* TiAlN2 [I4_1/amd, No. 141], substitutional sodium on the titanium site (Na_{Ti}), ordered alloy: PBEsol on r2SCAN geometries (remark: not checked against measurements) solution energy (against bulk Na and bulk Ti) 3.15 eV